Computed values

Formula	System	Method	Remark	Result
amorphous In-Ga-Zn-O (In:Ga:Zn = 4:2:3)	O atom (bonded to 3 In at 1.97 to 2.16 Å), defect-free, melt-quenched sample 5	r²SCAN	such values missed their lab check; a learned potential made the glass	quadrupole coupling C_Q of ¹⁷O -4.06 MHz; field-gradient asymmetry η 0.86
amorphous In-Ga-Zn-O (In:Ga:Zn = 1:3:6)	O atom (bonded to 1 In and 3 Zn; 3.90 Å from the defect) at interstitial H (charge -1; as a hydroxyl; nearest metals Ga at 2.4 Å, Zn at 2.6 Å, In at 2.7 Å, In at 2.7 Å and Zn at 3.0 Å)	HSE06 on r2SCAN geometries	such values missed their lab check; a learned potential made the glass; metals trap two of the electrons, and in HSE06 such forms are almost never as stable as charge +1	quadrupole coupling C_Q of ¹⁷O 1.39 MHz
amorphous In-Ga-Zn-O (In:Ga:Zn = 5:1:3)	O atom (bonded to 2 In and 2 Zn at 1.90 to 2.19 Å), defect-free, melt-quenched sample 1	LAK on r2SCAN geometries	such values missed their lab check; a learned potential made the glass	quadrupole coupling C_Q of ¹⁷O 1.32 MHz
amorphous In-Ga-Zn-O (In:Ga:Zn = 1:3:2)	O atom (bonded to 1 In, 1 Ga and 1 Zn; 3.84 Å from the defect) at interstitial H (charge -1; as H on metal; nearest metals In at 1.8 Å, Zn at 2.2 Å, Zn at 2.9 Å, Zn at 2.9 Å and Ga at 3.1 Å)	LAK on r2SCAN geometries	such values missed their lab check; a learned potential made the glass; usually not the lowest form at this charge; includes a lasting rearrangement of the glass	quadrupole coupling C_Q of ¹⁷O 3.95 MHz
amorphous InGaZnO<sub>4</sub> (a-InGaZnO<sub>4</sub>)	O atom (bonded to 1 In, 1 Ga and 1 Zn; 3.19 Å from the defect) at an O vacancy holding one H (charge -1; as H on metal; the missing O was bonded to 2 In and 2 Zn; nearest metals In at 2.0 Å, Zn at 2.0 Å, In at 2.5 Å, Zn at 2.8 Å and Ga at 3.6 Å)	LAK on r2SCAN geometries	such values missed their lab check; a learned potential made the glass; it may ionize in a larger cell; metals trap two of the electrons, and in HSE06 such forms are almost never as stable as charge +1	quadrupole coupling C_Q of ¹⁷O 4.61 MHz
amorphous In-Ga-Zn-O (In:Ga:Zn = 2:1:1)	O atom (bonded to 2 In, 1 Ga and 1 Zn at 1.82 to 2.26 Å), defect-free, melt-quenched sample 4	HSE06 on r2SCAN geometries	such values missed their lab check; a learned potential made the glass	quadrupole coupling C_Q of ¹⁷O 4.64 MHz
amorphous Ga<sub>2</sub>O<sub>3</sub> (a-Ga<sub>2</sub>O<sub>3</sub>)	O atom (bonded to 3 Ga; 2.99 Å from the defect) at an O vacancy holding one H (charge +1; as H on metal; the missing O was bonded to 3 Ga; nearest metals Ga at 1.8 Å, Ga at 1.8 Å, Ga at 2.6 Å, Ga at 3.1 Å and Ga at 3.4 Å)	r²SCAN	such values missed their lab check; a learned potential made the glass	quadrupole coupling C_Q of ¹⁷O 5.64 MHz; field-gradient asymmetry η 0.23
amorphous In-Ga-Zn-O (In:Ga:Zn = 1:1:2)	O atom (bonded to 2 In, 1 Ga and 1 Zn; 3.25 Å from the defect) at an O vacancy (charge 0; the missing O was bonded to 1 In, 1 Ga and 2 Zn; nearest metals Zn at 1.6 Å, In at 1.9 Å, Zn at 2.3 Å, Ga at 2.5 Å and Zn at 3.2 Å)	LAK on r2SCAN geometries	such values missed their lab check; a learned potential made the glass; it may ionize in a larger cell; includes a lasting rearrangement of the glass; the sign means little, as η is near 1	quadrupole coupling C_Q of ¹⁷O -2.64 MHz
amorphous ternary oxide containing indium and gallium in a mole ratio of 3 to 1	O atom (bonded to 4 In; 3.21 Å from the defect) at an O vacancy holding one H (charge +1; as H on metal; the missing O was bonded to 4 In; nearest metals In at 2.0 Å, In at 2.4 Å, In at 2.5 Å, In at 2.6 Å and In at 3.2 Å)	r²SCAN	such values missed their lab check; a learned potential made the glass	quadrupole coupling C_Q of ¹⁷O 3.63 MHz; field-gradient asymmetry η 0.39
amorphous ternary oxide containing indium and zinc in a mole ratio of 1 to 1	O atom (bonded to 3 In and 1 Zn; 3.94 Å from the defect) at an O vacancy (charge +2; the missing O was bonded to 1 In and 3 Zn; nearest metals Zn at 1.9 Å, In at 2.1 Å, Zn at 2.2 Å, Zn at 3.1 Å and Zn at 3.2 Å)	HSE06 on r2SCAN geometries	such values missed their lab check; a learned potential made the glass	quadrupole coupling C_Q of ¹⁷O -2.71 MHz
amorphous In-Ga-Zn-O (In:Ga:Zn = 3:1:2)	O atom (bonded to 3 In; 3.82 Å from the defect) at an O vacancy holding one H (charge -1; as H on metal; the missing O was bonded to 2 In and 2 Zn; nearest metals In at 1.3 Å, In at 1.7 Å, In at 2.8 Å, Zn at 3.8 Å and Ga at 3.8 Å)	HSE06 on r2SCAN geometries	such values missed their lab check; a learned potential made the glass; metals trap two of the electrons, and in HSE06 such forms are almost never as stable as charge +1	quadrupole coupling C_Q of ¹⁷O 5.10 MHz
amorphous In-Ga-Zn-O (In:Ga:Zn = 3:1:1)	O atom (neighbours Zn at 1.95 Å (which has 4 O), Zn at 1.96 Å (4 O), Zn at 1.97 Å (4 O), In at 2.11 Å (6 O); 2.91 Å from the defect) at an O vacancy holding one H (charge +1; as H on metal; the missing O was bonded to 2 In and 2 Zn; nearest metals Zn at 1.8 Å, In at 2.2 Å, Zn at 2.6 Å, In at 3.1 Å and Ga at 3.1 Å)	HSE06 on r2SCAN geometries	such values missed their lab check; a learned potential made the glass	quadrupole coupling C_Q of ¹⁷O 3.01 MHz; field-gradient asymmetry η 0.31
amorphous ternary oxide containing gallium and zinc in a mole ratio of 5 to 1	O atom (bonded to 2 Ga and 1 Zn; to 1 Ga and 2 Zn without the defect; 3.41 Å from the defect) at interstitial H (charge -1; as a hydroxyl; nearest metals Ga at 2.4 Å, Ga at 2.4 Å, Zn at 2.9 Å, Ga at 2.9 Å and Ga at 3.3 Å)	LAK on r2SCAN geometries	such values missed their lab check; a learned potential made the glass; metals trap two of the electrons, and in HSE06 such forms are almost never as stable as charge +1	quadrupole coupling C_Q of ¹⁷O 4.69 MHz
amorphous In-Ga-Zn oxide (In:Ga:Zn = 5:1:6)	O atom (bonded to 2 In, 1 Ga and 1 Zn; 3.20 Å from the defect) at interstitial H (charge -1; as a hydroxyl; nearest metals Zn at 2.3 Å, Zn at 2.4 Å, In at 2.7 Å, In at 2.7 Å and In at 3.1 Å)	LAK on r2SCAN geometries	such values missed their lab check; a learned potential made the glass; metals trap two of the electrons, and in HSE06 such forms are almost never as stable as charge +1; includes a lasting rearrangement of the glass; the sign means little, as η is near 1	quadrupole coupling C_Q of ¹⁷O -2.61 MHz
amorphous In-Ga-Zn-O (In:Ga:Zn = 2:3:1)	O atom (bonded to 3 In; 3.55 Å from the defect) at an O vacancy (charge 0; the missing O was bonded to 1 In and 3 Ga; nearest metals In at 1.8 Å, Ga at 2.0 Å, Ga at 2.3 Å, Ga at 2.3 Å and Zn at 3.5 Å)	HSE06 on r2SCAN geometries	such values missed their lab check; a learned potential made the glass	quadrupole coupling C_Q of ¹⁷O 5.50 MHz
amorphous In-Ga-Zn-O (In:Ga:Zn = 4:1:1)	O atom (bonded to 4 In; 2.78 Å from the defect) at an O vacancy holding one H (charge -1; as H on metal; the missing O was bonded to 3 In and 1 Ga; nearest metals In at 2.2 Å, In at 2.2 Å, Ga at 2.6 Å, In at 2.9 Å and In at 3.0 Å)	LAK on r2SCAN geometries	such values missed their lab check; a learned potential made the glass; metals trap two of the electrons, and in HSE06 such forms are almost never as stable as charge +1; includes a lasting rearrangement of the glass	quadrupole coupling C_Q of ¹⁷O 2.39 MHz
amorphous In-Ga-Zn-O (In:Ga:Zn = 1:4:1)	O atom (bonded to 3 Ga at 1.87 to 1.92 Å), defect-free, melt-quenched sample 1	r2SCAN with semicore states	such values missed their lab check; a learned potential made the glass	quadrupole coupling C_Q of ¹⁷O 4.61 MHz
amorphous ternary oxide containing gallium and zinc in a mole ratio of 1 to 2	O atom (bonded to 2 Ga and 2 Zn; to 2 Ga and 1 Zn without the defect; 2.66 Å from the defect) at an O vacancy holding two H (charge 0; as two H on metals; the missing O was bonded to 2 Ga and 1 Zn; nearest metals Ga at 1.8 Å, Zn at 2.0 Å, Zn at 2.5 Å, Zn at 2.6 Å and Zn at 3.5 Å)	LAK on r2SCAN geometries	such values missed their lab check; a learned potential made the glass; includes a lasting rearrangement of the glass	quadrupole coupling C_Q of ¹⁷O 3.55 MHz
amorphous ternary oxide containing gallium and zinc in a mole ratio of 1 to 1	O atom (neighbours Ga at 1.86 Å (which has 4 O), Ga at 1.89 Å (4 O), Zn at 1.96 Å (4 O); 3.16 Å from the defect) at an O vacancy (charge +2; the missing O was bonded to 2 Ga and 1 Zn; nearest metals Zn at 2.7 Å, Ga at 2.7 Å, Ga at 3.1 Å, Zn at 3.7 Å and Ga at 3.8 Å)	r²SCAN	such values missed their lab check; a learned potential made the glass; the sign means little, as η is near 1	quadrupole coupling C_Q of ¹⁷O 6.28 MHz; field-gradient asymmetry η 0.90
amorphous ternary oxide containing gallium and zinc in a mole ratio of 1 to 5	O atom (bonded to 4 Zn; 3.57 Å from the defect) (the lower in coupling of 2 such) at an O vacancy holding one H (charge -1; as H on metal; the missing O was bonded to 4 Zn; nearest metals Zn at 1.4 Å, Zn at 1.6 Å, Zn at 1.8 Å, Zn at 2.2 Å and Zn at 3.6 Å)	LAK on r2SCAN geometries	such values missed their lab check; a learned potential made the glass; metals trap two of the electrons, and in HSE06 such forms are almost never as stable as charge +1	quadrupole coupling C_Q of ¹⁷O -2.86 MHz
amorphous In-Ga-Zn-O (In:Ga:Zn = 2:2:1)	O atom (bonded to 1 In, 1 Ga and 1 Zn; to 2 In, 1 Ga and 1 Zn without the defect; 3.75 Å from the defect) at interstitial H (charge +1; as a hydroxyl; nearest metals Ga at 2.3 Å, Ga at 2.4 Å, Ga at 2.6 Å, Zn at 2.7 Å and In at 2.7 Å)	r²SCAN	such values missed their lab check; a learned potential made the glass	quadrupole coupling C_Q of ¹⁷O 5.16 MHz; field-gradient asymmetry η 0.38
amorphous In<sub>2</sub>O<sub>3</sub> (a-In<sub>2</sub>O<sub>3</sub>)	O atom (bonded to 3 In; 1.81 Å from the defect) at interstitial H (charge -1; as a hydroxyl; nearest metals In at 2.6 Å, In at 2.7 Å, In at 3.0 Å, In at 3.2 Å and In at 3.2 Å)	LAK on r2SCAN geometries	such values missed their lab check; a learned potential made the glass; it may ionize in a larger cell; metals trap two of the electrons, and in HSE06 such forms are almost never as stable as charge +1; includes a lasting rearrangement of the glass; the sign means little, as η is near 1	quadrupole coupling C_Q of ¹⁷O -2.32 MHz